{"formula": "rocksalt magnesia", "case": "V_O-V_O pair, charge +1, spin 1/2, about D2h symmetry, nucleus: Mg with 5 O at 2.05 to 2.10 Å, 3.09 Å from the atom with the most spin, mean of 4 alike", "xc": "r²SCAN on HSE06 geometries", "remark": "the isotropic part lacks core polarization", "A_iso(²⁵Mg) [MHz]": -8.07, "anisotropic ²⁵Mg hyperfine coupling constant b (A∥ = a + 2b) [MHz]": -1.04}